Simulation summary

| crystal | space group | case | measured | method | calculated Eg [eV] |
|---|---|---|---|---|---|
| ordered Ga0.625Al0.375As0.5Sb0.5 | #8 | +1% [100] uniaxial strain | - | PBE | 0.0 |
| ZnO | - | +3% (11-20) biaxial strain | unstrained ZnO (wurtzite, P63mc): band gap 3.4 eV (300 K) | HSE06@PBE | 2.2 |
| BaCuP | P63/mmc | -0.5% uniaxial strain along [0001] | - | LDA | 0.0 |
| Cd2PI | R3m | - | - | PBE0@PBE | 1.5 |